Simulation summary

We ran r2SCAN+rVV10 on the ordered CuSe0.75S0.25 (10-12) surface (P63/mmc, No. 194) and found that its surface formation energy is 0.67 J/m^2.
When the NiNb2 (201) surface (P42/mnm, No. 136) is calculated with DFT-r2SCAN, the surface formation energy is 2.58 J/m^2.
When the MoWV (01-11) surface (P3m1, No. 156) is calculated with DFT-r2SCAN, the surface formation energy is 3.18 J/m^2.
When the double perovskite AlNaK2H6 (100) surface is calculated with r2SCAN+rVV10, the surface formation energy is 0.47 J/m^2.
We ran DFT-PBEsol on the (210) surface of Pd2Al (Fm-3m) and found that its surface formation energy is 1.48 J/m^2.
When the GaNb12Ge3 (111) surface (Fm-3, No. 202) is calculated with DFT-r2SCAN, the surface formation energy is 2.01 J/m^2.
When the selenium dioxide (10-10) surface (P63/m, No. 176) is calculated with r2SCAN+rVV10, the surface formation energy is 0.36 J/m^2.
When the La2GeS (105) surface (I41/amd, No. 141) is calculated with DFT-r2SCAN, the surface formation energy is 0.86 J/m^2.
We ran DFT-r2SCAN on the FePrOS2 (111) surface (Pbcm, No. 57) (remark: may be polar) and found that its surface formation energy is 1.03 J/m^2.
When the lutetium scandate (0001) surface (R-3, No. 148) is calculated with r2SCAN+rVV10, the surface formation energy is 1.92 J/m^2.
We ran r2SCAN+rVV10 on the Bi2Sr3O (110) surface (Cmcm, No. 63) and found that its surface formation energy is 0.65 J/m^2.
When the (210) surface of Pd2AgZn (I4/mmm) is calculated with DFT-r2SCAN, the surface formation energy is 1.42 J/m^2.
When the PaB12 (311) surface (Fm-3m, No. 225) is calculated with DFT-r2SCAN, the surface formation energy is 3.10 J/m^2.
We ran DFT-r2SCAN on the Sc8O7N (0001) surface (R-3m, No. 166) and found that its surface formation energy is 1.09 J/m^2.
When the (110) surface of SiS2 (I-4) is calculated with DFT-r2SCAN, the surface formation energy is 0.19 J/m^2.
We ran DFT-r2SCAN on the AlMg2B4O (01-18) surface (P-3m1, No. 164) and found that its surface formation energy is 1.86 J/m^2.
We ran r2SCAN+U on the NbAlMnO5 (01-2) surface (P-1, No. 2) and found that its surface formation energy is 0.91 J/m^2.
We ran DFT-r2SCAN on the (311) surface of IrInAs (F-43m) and found that its surface formation energy is 0.62 J/m^2.
When the WNb3 (111) surface (Fm-3m, No. 225) is calculated with DFT-PBEsol, the surface formation energy is 2.89 J/m^2.
We ran DFT-r2SCAN on the Sn4In4Ca (101) surface (I4/mmm, No. 139) (remark: perhaps lowered by a distortion) and found that its surface formation energy is 0.36 J/m^2.
When the (110) surface of Be3V2O8 (P-4) is calculated with DFT-r2SCAN, the surface formation energy is 0.36 J/m^2.
When the AuNaGe2Cl6 (100) surface (Pa-3, No. 205) is calculated with DFT-r2SCAN, the surface formation energy is 0.08 J/m^2.
When the L21 AlHfCu2 (331) surface is calculated with DFT-PBEsol, the surface formation energy is 2.08 J/m^2.
We ran DFT-r2SCAN on the cubic perovskite NiCaH3 (210) surface (spin-restricted) and found that its surface formation energy is 1.15 J/m^2.